DFT results

Calculations on the point defect Cd_Ca in BiCaBa₂O₆ [R3̄] (1 in 4) with HSE06 yield a density of states within about 0.4 eV of the Fermi level of 0.606 states/eV per atom.
With r2SCAN, we obtain for W₅Nb₂Mo [Cmcm] a density of states within about 0.4 eV of the Fermi level of 0.410 states/eV per atom.
With PBEsol, we obtain for the point defect Cd_In in In₂PtMg₆ [P31m] (1 in 12) a density of states within about 0.4 eV of the Fermi level of 0.357 states/eV per atom.
With PBEsol, we obtain for the point defect S_As (site 6 of 8) in Al₃InB₄As₈ [Cm] (1 in 24) (remark: doubtful: it relaxed to a cell whose proportions differ from the given one's by over 8%) a density of states within about 0.4 eV of the Fermi level of 0.138 states/eV per atom.